gaseous HfCl3(OSiH3)⁻, doublet, anion of: trichloro(siloxo)hafnium / ωB97X-D3(BJ) / zero-point energy: 0.871 eV
gaseous Si(SH)3⁺, singlet, cation of: tris(sulfanyl)silicon / ωB97X-D3(BJ) / zero-point energy: 0.845 eV / lowest harmonic wavenumber: 134 cm-1 / highest harmonic wavenumber: 2715 cm-1
gaseous nBuSH⁺, doublet, cation of: 1-butanethiol / ωB97X-D3(BJ) / zero-point energy: 3.577 eV
gaseous Ir(Me-amd)(CO)⁻, doublet, rearranged, anion of: carbonyl(N,N'-dimethylacetamidinato)iridium / ωB97X-D3(BJ) / zero-point energy: 3.777 eV
gaseous Mo(NtBu)(NH2)2⁺, doublet, cation of: diamido(tert-butylimido)molybdenum / ωB97X-D3(BJ) / zero-point energy: 4.862 eV
gaseous n-Si4H10⁻, doublet, anion of: tetrasilane / ωB97X-D3(BJ) / zero-point energy: 2.196 eV
gaseous SiH2(NCO)⁻, singlet, anion of: dihydrido(isocyanato)silicon / ωB97X-D3(BJ) / zero-point energy: 0.752 eV / lowest harmonic wavenumber: 73 cm-1 / highest harmonic wavenumber: 2368 cm-1
gaseous ReO3Br⁻, doublet, anion of: bromotrioxorhenium / ωB97X-D3(BJ) / zero-point energy: 0.261 eV / lowest harmonic wavenumber: 84 cm-1 / highest harmonic wavenumber: 1017 cm-1
gaseous ScI⁻, doublet, anion of: scandium monoiodide / ωB97X-D3(BJ) / zero-point energy: 0.012 eV / harmonic wavenumber: 198 cm-1
gaseous TaOI2⁻, triplet, anion of: diiodooxotantalum / ωB97X-D3(BJ) (remark: a ground state's spin is unsure) / zero-point energy: 0.099 eV
gaseous MgCl(SH)⁻, doublet, anion of: chloro(sulfanyl)magnesium / ωB97X-D3(BJ) / zero-point energy: 0.263 eV
gaseous ScH2(NH2)⁺, doublet, rearranged, cation of: amidodihydridoscandium / ωB97X-D3(BJ) / zero-point energy: 1.150 eV / highest harmonic wavenumber: 3560 cm-1
gaseous GeH2(NH2), name: amidodihydridogermanium / ωB97X-D3(BJ) / zero-point energy: 1.090 eV / lowest harmonic wavenumber: 276 cm-1 / highest harmonic wavenumber: 3674 cm-1
gaseous ScCl3(SMe2), name: trichloro(dimethyl sulfide)scandium / ωB97X-D3(BJ) / zero-point energy: 2.234 eV
gaseous ZnH(NEtMe)⁺, doublet, cation of: (ethylmethylamido)hydridozinc / ωB97X-D3(BJ) / zero-point energy: 3.137 eV
gaseous styrene / ωB97X-D3(BJ) / zero-point energy: 3.671 eV
gaseous ZrMe(OMe)⁺, doublet, cation of: methoxo(methyl)zirconium / ωB97X-D3(BJ) / zero-point energy: 2.064 eV
gaseous Ti(MeCp)Br3⁻, doublet, anion of: tribromo(methylcyclopentadienyl)titanium / ωB97X-D3(BJ) / zero-point energy: 3.141 eV
gaseous GeF(NH2)⁺, doublet, cation of: amidofluorogermanium / ωB97X-D3(BJ) / zero-point energy: 0.687 eV / lowest harmonic wavenumber: 143 cm-1 / highest harmonic wavenumber: 3526 cm-1
gaseous Ir(acac)(CO), name: (acetylacetonato)(carbonyl)iridium / ωB97X-D3(BJ) / zero-point energy: 3.349 eV
gaseous WO2(OH)(OtBu)⁻, doublet, anion of: (tert-butoxo)(hydroxo)dioxotungsten / ωB97X-D3(BJ) / zero-point energy: 3.951 eV
gaseous PhPO3H2, name: phenylphosphonic acid / ωB97X-D3(BJ) / zero-point energy: 3.450 eV
gaseous FeS⁻, sextet, anion of: iron monosulfide / ωB97X-D3(BJ) (remark: a ground state's spin is unsure) / zero-point energy: 0.030 eV / harmonic wavenumber: 478 cm-1
gaseous PH2(NCO), name: (isocyanato)phosphine / ωB97X-D3(BJ) / zero-point energy: 0.861 eV / lowest harmonic wavenumber: 60 cm-1 / highest harmonic wavenumber: 2440 cm-1
gaseous SiH2(vinyl), name: dihydrido(vinyl)silicon / ωB97X-D3(BJ) / zero-point energy: 1.572 eV / lowest harmonic wavenumber: 195 cm-1 / highest harmonic wavenumber: 3228 cm-1
gaseous HfCp2Cl⁺, singlet, cation of: chlorobis(cyclopentadienyl)hafnium / ωB97X-D3(BJ) / zero-point energy: 4.689 eV
gaseous In(SiCl3)Cl2, name: dichloro(trichlorosilyl)indium / ωB97X-D3(BJ) / zero-point energy: 0.234 eV / lowest harmonic wavenumber: 10 cm-1 / highest harmonic wavenumber: 615 cm-1
gaseous GeMeF⁻, doublet, anion of: fluoro(methyl)germanium / ωB97X-D3(BJ) / zero-point energy: 0.991 eV / lowest harmonic wavenumber: 125 cm-1 / highest harmonic wavenumber: 3089 cm-1
gaseous GaCl2(OSiH3), name: dichloro(siloxo)gallium / ωB97X-D3(BJ) / zero-point energy: 0.886 eV / lowest harmonic wavenumber: 44 cm-1 / highest harmonic wavenumber: 2268 cm-1
gaseous AlMe(dmae)⁺, singlet, cation of: (2-dimethylaminoethoxo)(methyl)aluminium / ωB97X-D3(BJ) / zero-point energy: 5.008 eV
gaseous PdO2, name: palladium dioxide / ωB97X-D3(BJ) (remark: a ground state's spin is unsure) / zero-point energy: 0.096 eV
gaseous MoOClBr⁺, doublet, cation of: bromochlorooxomolybdenum / ωB97X-D3(BJ) / zero-point energy: 0.156 eV